Calculated properties

ωB97X-D3(BJ) predicts that gaseous GaH2I⁻ (doublet, anion of: dihydridoiodogallium) has a mode 1 harmonic frequency (6 modes sorted low to high) of 182 cm^-1, a mode 2 harmonic frequency (6 modes sorted low to high) of 470 cm^-1, a mode 3 harmonic frequency (6 modes sorted low to high) of 568 cm^-1, a mode 4 harmonic frequency (6 modes sorted low to high) of 716 cm^-1, a mode 5 harmonic frequency (6 modes sorted low to high) of 1752 cm^-1 and a mode 6 harmonic frequency (6 modes sorted low to high) of 1764 cm^-1.